Simulation summary

When a neutral Rb vacancy defect in As2 Cu3 K2 Rb1 (R-3m, rhombohedral) (32-atom cell, chemical potentials of the pure elements) is calculated with DFT (r2SCAN), the formation energy E<sub>f</sub> is 1.83 eV.

When indium on the tin site (site 2 of 2) in ordered Mg<sub>0.5</sub>Hg<sub>0.5</sub>SnP<sub>2</sub> (I-4) (1 of 8 replaced) is calculated with DFT (r2SCAN), the calculated largest E<sub>g</sub> near the Fermi energy is 0.943 eV and the calculated highest occupied to lowest unoccupied eigenvalue gap is 0.000 eV.